Simulation summary

According to r2SCAN, Sr$_{2}$BiVO$_{6}$ in Cmc2$_{1}$ has a c-axis hole effective mass of 1.8 mₑ, a hole effective mass along the b axis of 17 mₑ and a hole effective mass along the a axis of 33 mₑ.